Simulation summary

DD-RSH-CAM with spin-orbit coupling run on P4O7Se (space group P-1) finished: calculated difference between the lowest direct and fundamental band gaps (E_dir − Eg) in DD-RSH-CAM = 0.14 eV
DD-RSH-CAM with spin-orbit coupling run on Mg2O5Te (space group Cmcm, #63) finished: calculated difference between the lowest direct and fundamental band gaps (E_dir − Eg) in DD-RSH-CAM = 0.00 eV
DD-RSH-CAM with spin-orbit coupling run on LaAgZnAs2 (space group P3m1) finished: calculated difference between the lowest direct and fundamental band gaps (E_dir − Eg) in DD-RSH-CAM = 0.13 eV
DD-RSH-CAM run on pseudobrookite-type O5Sc2Ti finished: calculated difference between the lowest direct and fundamental band gaps (E_dir − Eg) in DD-RSH-CAM = 0.07 eV
DD-RSH-CAM with spin-orbit coupling run on scheelite-type BaMoO4 finished: calculated difference between the lowest direct and fundamental band gaps (E_dir − Eg) in DD-RSH-CAM = 0.00 eV
DD-RSH-CAM run on chalcopyrite MgSiP2 (space group I-42d) finished: calculated difference between the lowest direct and fundamental band gaps (E_dir − Eg) in DD-RSH-CAM = 0.00 eV
DD-RSH-CAM with spin-orbit coupling run on Cd2HgSSe2 (space group Cmc2_1, #36) finished: calculated difference between the lowest direct and fundamental band gaps (E_dir − Eg) in DD-RSH-CAM = 0.00 eV
DD-RSH-CAM run on beta-NaFeO2-type MgN2Si finished: calculated difference between the lowest direct and fundamental band gaps (E_dir − Eg) in DD-RSH-CAM = 0.46 eV
DD-RSH-CAM run on RbErS2 (space group R-3m) (remark: 4f levels left out) finished: calculated difference between the lowest direct and fundamental band gaps (E_dir − Eg) in DD-RSH-CAM = 0.84 eV
DD-RSH-CAM run on tetragonal KN3 finished: calculated difference between the lowest direct and fundamental band gaps (E_dir − Eg) in DD-RSH-CAM = 0.00 eV
DD-RSH-CAM with spin-orbit coupling run on pyrochlore Ge2O7Sc2 finished: calculated difference between the lowest direct and fundamental band gaps (E_dir − Eg) in DD-RSH-CAM = 0.12 eV
DD-RSH-CAM run on BCl3 (space group P63/m) finished: calculated difference between the lowest direct and fundamental band gaps (E_dir − Eg) in DD-RSH-CAM = 0.45 eV